DFT results

* orthorhombic CdLaCsSe3 (Cmcm): r2SCAN+rVV10 a-axis hole mass m_h,a 1.1 mₑ, b-axis hole effective mass 2.3 mₑ, hole effective mass along the c axis 7.1 mₑ